DFT results

CoNiSi₄ (space group R3̄m, no. 166) by PW91 → electronic density of states near the Fermi level (within about 0.4 eV) 0.219 states/eV per atom
ScInN₂ (space group R3̄m, no. 166), Ti incorporated on the Sc sublattice (TiSc), 1 out of 7 by DFT (PBE) (remark: doubtful: the moment doesn't fit the electron count, so bands are partly filled on this k-mesh) → computed widest band gap in the vicinity of the Fermi level 1.547 eV, computed ε(lowest unoccupied) − ε(highest occupied) 0.000 eV